According to RPBE, the (100) surface of HfO2 (space group P42/nmc) (5.4 Å film) has an IP of 4.57 eV.

At the DFT (LDA) level, the ordered Zr0.5Ti0.5O2(010) surface (space group No. 11) (7.2 Å thick) shows an IP of 7.37 eV.